DFT results

With DFT (PBEsol), we obtain for TaCo$_{2}$Cu in P4/mmm, no. 123 a formation energy of -0.17 eV/atom.
Calculations on BaInGaTe$_{4}$ in P-42m, no. 111 with MACE-MPA-0 (machine-learned potential) yield a volume of 38.6 Å³/atom.
Calculations on MgYInCu in F-43m, no. 216 (on the lattice of MgYAgCu) with HSE03 yield a calculated band gap of 0.00 eV.
With DFT (LDA), we obtain for AsSeCl in P3m1, no. 156 (at 1 GPa) a volume of 21.9 Å³/atom.